First-principles data

| Compound | System | Theory | Remark | Result |
|---|---|---|---|---|
| amorphous InGaZnO4 | Ga atom (bonded to 4 O; 2.60 Å from the defect) at an O vacancy (charge 0; the missing O was bonded to 1 In, 1 Ga and 1 Zn; nearest metals Zn at 1.6 Å, Ga at 1.9 Å, In at 1.9 Å, Ga at 2.6 Å and Ga at 3.0 Å) | r2SCAN | such values missed their lab check; a learned potential made the glass; the sign means little, as η is near 1 | NQCC C_Q for Ga-71 -16.7 MHz; electric-field-gradient (EFG) asymmetry η 0.93 |
| non-crystalline In–Ga–Zn oxide with [In]:[Ga]:[Zn] = 1:4:1 | Ga atom (bonded to 4 O; 3.25 Å from the defect) at an O vacancy holding two H (charge 0; as two H on metals; the missing O was bonded to 3 Ga; nearest metals Ga at 1.8 Å, Ga at 2.0 Å, Ga at 2.4 Å, Ga at 2.8 Å and Zn at 3.2 Å) | HSE06 on r2SCAN geometries | such values missed their lab check; a learned potential made the glass; the sign means little, as η is near 1 | NQCC C_Q for Ga-71 -24.1 MHz |